Simulation summary

1. Pb$_4$La$_4$Ti$_7$O$_{24}$ in P3, gap: own, wavelength: 775, thickness: 500: r2SCAN with independent particles and r2SCANh's gap, at 775 nm n at 775 nm (for ħω < direct E$_g$) 2.49, birefringence Δn at 775 nm for a photon energy below the direct gap 0.103